Simulation summary

DFT (LDA) predicts that a (010)-oriented monoclinic Al₆P₄SbAs surface (space group Cm) (t_film = 17.9 Å) (remark: doubtful: it includes the strain energy of another functional's geometry) has a surface energy of 1.1 J/m2.